DFT results

| Compound | Case | Method | Remark | Result |
|---|---|---|---|---|
| aqueous conversion of [Cd(CH2N5)(H2O)5]⁺ (distorted octahedral, singlet, ligand bound by 1 ring N) to [Cd(CH2N5)(H2O)5]⁺ (octahedral, singlet, ligand bound by 1 ring N) | ligand, in any protonation state: 5-aminotetrazolate | PBE0-D3(BJ)/SMD//B3LYP-D4 with no outer waters | not checked against measurements | ΔG⦵ at 25 °C -2.7 kJ mol⁻¹ |
| bare Ru(0001) | tetrakis(dimethylamido)titanium adsorbed on a full inhibitor layer of acetylacetone (enol) (bound by Hacac → C5H7O2* + ½ H2; 2.5 per nm²), less one molecule per cell,, 1.57 nm² cell, gas at 10 Pa | transition-state theory on rev-vdW-DF2//r2SCAN+rVV10 | not checked against measurements; with estimated vibrations | log10 θ_mol,eq (fractional, non-reactive) at 250 °C -8.4 |